GFN1-xTB (tight binding) gives vanadium(III) nitride (VN) (space group P63/mmc, #194) a relative energy (rocksalt phase = 0) of -11.45 meV/atom.
MACE-MPA-0 (machine-learned potential) gives B2 silver monochloride a relative energy (rocksalt phase = 0) of 133.8 meV/atom.
LDA gives germanium(II) sulfide (GeS) (space group R3m, #160) a relative energy (rocksalt phase = 0) of -2.11 meV/atom.
r2SCAN predicts that lithium fluoride (LiF) (space group Pm-3m, #221) has a relative energy (rocksalt phase = 0) of 314.6 meV/atom.
r2SCAN predicts that germanium(II) selenide (GeSe) (space group P63/mmc, #194) (remark: doubtful: it includes the strain energy of another functional's geometry) has a relative energy (rocksalt phase = 0) of 82.96 meV/atom.
LDA gives lanthanum monoarsenide (LaAs) (space group F-43m, #216) (remark: doubtful: it includes the strain energy of another functional's geometry) a relative energy (rocksalt phase = 0) of 595.5 meV/atom.
r2SCAN gives WC-type niobium(III) nitride (remark: doubtful: it includes the strain energy of another functional's geometry) a relative energy (rocksalt phase = 0) of -229.4 meV/atom.